Computed values

| Crystal | Case | Method | Remark | Harmonic vibrational frequency [cm⁻¹] |
|---|---|---|---|---|
| Q³ α-cristobalite SiO2(101) surface (4.9 SiOH nm⁻²) | band of the bend of CH bonded to two C (mixed with the skeletal bend at C bonded to two C and Si; the 7th highest in wavenumber of 8 such; one mode per cell) at the reacting site after the step O-H* + SiPh(OMe)3 → O-SiPh(OMe)2* + MeOH, A_cell = 1.6 nm² | r2SCAN+rVV10 | such values missed their lab check in r2SCAN+rVV10; the product may have lower forms | 758 |